DFT results

Formula; Symmetry; Case; Functional; Result
TaP; P-6m2; -; PBEsol; "density of states within about 0.2 eV of the Fermi energy 0.152 states/eV per atom; mean Fermi speed 4.017 10⁵ m/s"
AlB3N4; P-4m2; ε_biax = -1.5% in the (110) plane; PBE; volume per atom 6.9 Å3/atom